We ran B2GP-PLYP-D3(BJ)//ωB97X-D3(BJ) on the gas-phase dissociative electron attachment e⁻ + GeMe2Cl → GeMe2 + Cl⁻ (remark: not checked against measurements; a structure keeps a stray imaginary mode) and found that its thermochemical onset at 0 K is -0.36 eV.